Calculated properties

HSE06 hybrid DFT predicts that platinum in an interstitial position in 3C-CSi in F-43m (remark: a lower state may be missing; a further charge may be stable; this method missed its lab check) has a highest stable charge of 2 e and a lowest stable charge of 0.00 e.

r2SCAN on HSE06 geometries gives a vacant oxygen site in α-quartz GeO2 (charge +1, spin 1/2, about C1 symmetry, nucleus: Ge with 4 O at 1.74 to 1.75 Å, 3.18 Å from the atom with the most spin) (remark: this charge is never the stable one; the isotropic part lacks core polarization) an isotropic ⁷³Ge hyperfine coupling a of -27.9 MHz and an axial ⁷³Ge hyperfine coupling b (A∥ = a + 2b) of -1.14 MHz.